Sc5P4Sb (R-3m) was studied in vdW-DF2, where its density of states within about 0.2 eV of the Fermi level equals 0.197 states/eV per atom.
Au8Ge (I4/mmm, No. 139) was studied in HSE06 (remark: doubtful), where its density of states within about 0.2 eV of the Fermi level equals 0.235 states/eV per atom.
Within r²SCAN, Co4Sc3Ta (P4/mmm, No. 123) ((001) plane strained biaxially by +2%, remaining dimensions unchanged) is found to have a density of states within about 0.2 eV of the Fermi level of 0.915 states/eV per atom, an energy relative to the unstrained cell of 11.87 meV/atom and a mean in-plane stress, positive in tension of 6.343 GPa.
Ag4Co3Cu (P4/mmm, No. 123) was studied in PBEsol, where its density of states within about 0.2 eV of the Fermi level equals 1.029 states/eV per atom, its spin polarisation near the Fermi level equals -72.84 % and its largest spin moment on one atom equals 1.763 μB.
Nb2MoRu (P4/mmm) (on the lattice of Nb2MoCo) was studied in PBEsol, where its density of states within about 0.2 eV of the Fermi level equals 0.491 states/eV per atom.
TaAg (P4/mmm) was studied in LDA+SOC, where its density of states within about 0.2 eV of the Fermi level equals 0.912 states/eV per atom.
CuInPdZr (F-43m, No. 216) was studied in LDA (VWN), where its density of states within about 0.2 eV of the Fermi level equals 0.406 states/eV per atom and its mean Fermi velocity equals 4.630 10⁵ m/s.
Within SCAN+rVV10, CoIr3 (Pm-3m) (+2.4% biaxial strain in the (001) plane) is found to have a density of states within about 0.2 eV of the Fermi level of 1.308 states/eV per atom, a mean Fermi velocity of 4.183 10⁵ m/s, an energy relative to the unstrained cell of 31.18 meV/atom and a mean in-plane stress, positive in tension of 15.04 GPa.
Within WC, TaNbRu3Co3 (P-4m2) is found to have a density of states within about 0.2 eV of the Fermi level of 1.115 states/eV per atom.
Ag3PtGa3Ge2 (P-62m) was studied in SCAN+rVV10 (remark: doubtful), where its density of states within about 0.2 eV of the Fermi level equals 0.315 states/eV per atom.
S2Se4Ta2W (P3m1, No. 156) was studied in r²SCAN+rVV10, where its density of states within about 0.2 eV of the Fermi level equals 0.512 states/eV per atom.
Within HSE06, PtV (P4/nmm, No. 129) (at the lattice parameters of VNi) is found to have a density of states within about 0.2 eV of the Fermi level of 0.401 states/eV per atom and a mean Fermi velocity of 6.202 10⁵ m/s.
Hf2InC MAX phase (P63/mmc) (-1% uniaxial strain along [1-100]) was studied in PBEsol, where its density of states within about 0.2 eV of the Fermi level equals 0.246 states/eV per atom, its energy relative to the unstrained cell equals 1.491 meV/atom and its uniaxial stress, positive in tension equals -2.724 GPa.
Within r²SCAN, Re5Si (Cmmm, No. 65) (at the lattice parameters of Re5Ga) is found to have a density of states within about 0.2 eV of the Fermi level of 0.977 states/eV per atom.
Within LDA, Co3NiAl4 (P3m1) is found to have a density of states within about 0.2 eV of the Fermi level of 0.948 states/eV per atom, a spin polarisation near the Fermi level of -39.61 % and a largest spin moment on one atom of 1.290 μB.
B2 PbTe was studied in WC, where its density of states within about 0.2 eV of the Fermi level equals 0.615 states/eV per atom and its mean Fermi velocity equals 6.597 10⁵ m/s.
Within optB88-vdW, Bi2Rb2Sc2Te (I4/mmm, No. 139) is found to have a density of states within about 0.2 eV of the Fermi level of 0.323 states/eV per atom.
Within vdW-DF2, AgCu3Al3 (R3m) is found to have a density of states within about 0.2 eV of the Fermi level of 0.337 states/eV per atom.
FeIr2Mo (P4/mmm, No. 123) was studied in r²SCAN, where its density of states within about 0.2 eV of the Fermi level equals 0.634 states/eV per atom, its mean Fermi velocity equals 4.303 10⁵ m/s, its shear modulus (Hill average) equals 209.1 GPa, its Young's modulus (Hill average) equals 520.6 GPa, its elastic constant C11 equals 547.5 GPa and its elastic constant C12 equals 238.8 GPa.
Within rVV10, TiFe4Ir (F-43m) (-1.2% uniaxial strain along [001]) is found to have a density of states within about 0.2 eV of the Fermi level of 1.218 states/eV per atom, a spin polarisation near the Fermi level of -21.73 %, a largest spin moment on one atom of 1.827 μB, a magnetocrystalline anisotropy (positive for an easy axis) of 0.007 meV/atom, a magnetocrystalline anisotropy per volume (positive for an easy axis) of 0.083 MJ/m³ and an orbital moment of the most magnetic element of 0.091 μB.
Mo6SnPb (Pm-3) (+1.5% biaxial strain in the (001) plane, other dimensions held) was studied in PBEsol, where its density of states within about 0.2 eV of the Fermi level equals 0.602 states/eV per atom, its energy relative to the unstrained cell equals 11.76 meV/atom and its mean in-plane stress, positive in tension equals 7.442 GPa.
Within r²SCAN+SOC, Au3Ca2In2Pd (P3m1, No. 156) (under 2 GPa) is found to have a density of states within about 0.2 eV of the Fermi level of 0.453 states/eV per atom.
CdNb2Ti (P42/mmc, No. 131) was studied in PBEsol, where its density of states within about 0.2 eV of the Fermi level equals 1.375 states/eV per atom.
BaP2V (P4/nmm, No. 129) was studied in PBEsol, where its density of states within about 0.2 eV of the Fermi level equals 0.775 states/eV per atom, its spin polarisation near the Fermi level equals 18.25 % and its largest spin moment on one atom equals 0.290 μB.